According to PBEsol+D3(BJ), monoclinic Ga₈Te₅Se₃ [Pm, #6] (Pm-type order, 53% pairs of dissimilar atoms) (remark: doubtful: it includes the strain energy of another functional's geometry) has a total energy minus that of the Pm configuration in which 36% of pairs are unlike of -7.001 meV atom⁻¹.